Within AFQMC on cohesion (with the RPA's size correction), SrSi7P10 [P1] is found to have a cohesive energy by AFQMC of 4.254 eV per atom and a share of the cohesive energy that comes from correlation of 47 %.